Computed values

- Mo3Al2C (space group P4132), Tl substituting for Al, 1 in 8: WC density of states within about 0.4 eV of the Fermi level 0.671 states/eV per atom